First-principles data

Crystal; Symmetry; Method; Density [g/cm³]; Energy above competing phases [meV/atom]; Cohesive energy [eV/atom]; States at Fermi level [per eV per atom]
ordered In0.5Al0.5Bi; I-42d; r²SCAN+rVV10; 6.69; 13; 2.87; 0.00
NaBi4Te7; P-3m1; r²SCAN+rVV10; 7.14; 47; 2.72; 0.47